Calculated properties

compound, symmetry, system, theory, remark, result
BeAlGaTe3Se, P1, -, PET-OMAD-S (machine-learned potential), -, atomic volume 26 Å3/atom
Cu2CdGeTe4, I-42m, on the lattice of Cu2ZnGeTe4, DFT (r2SCAN), without LO-TO splitting, top zone-centre optical mode 239 1/cm
Na2TlInCl4, P2/m, keeping the Na2TlInBr4 lattice, DFT (r2SCAN), -, average nearest-neighbor distance 3.084 Å; Cl-site bond length averaged over the 6 nearest neighbours 3.162 Å
InAl5As3Sb3, P3m1, biaxially strained by -1.5% in the (11-20) plane, DFT (LDA), -, atomic volume 26 Å3/atom
infinite-layer SrCuO2, P4/mmm, -, optPBE-vdW, -, electronic density of states near the Fermi level (within about 0.2 eV) 0.193 states/eV per atom; ⟨vF⟩ 6.381 10⁵ m/s
H3F2, P1, at 4.5 gigapascals, HSE06+D3(BJ), -, calculated energy gap 10.7 eV
Al6P2AsSb3, P3m1, -, MS1, -, calculated smallest direct gap 0.794 eV
SrO4I2, Ccce, -, HSE06+D3, -, calculated smallest direct gap 2.179 eV
Zn2HfTiN4, P2/m, -, N12, -, calculated energy gap 0.7 eV
Ti3CuAl2, Pm, -, DFT-PBEsol, -, lowest Γ-point phonon frequency excluding acoustic modes (imaginary reported as negative) 77.38 1/cm; electron-phonon coupling constant λ 0.481; mean free path le of conduction electrons at 300 K 4.202 nm
MgY3N, Pmmm, -, hybrid DFT (HSE06), -, lowest Γ-point phonon frequency excluding acoustic modes (imaginary reported as negative) 94.35 1/cm
cubic Laves phase LaMg2, -, -, DFT-PBEsol, without LO-TO splitting, top zone-centre optical mode 303 1/cm
AlSiCN, P3m1, at 8 gigapascals, hybrid DFT (HSE06), -, calculated smallest direct gap 5.749 eV
CoNi2Cu, R-3m, -, DFT-PBEsol, -, atomic volume 11 Å3/atom
LaScNb2O8, I-4, -, hybrid DFT (HSE06), -, calculated smallest direct gap 5.237 eV
In2AlN2P, P3m1, -, optB88-vdW, -, electronic density of states near the Fermi level (within about 0.4 eV) 0.063 states/eV per atom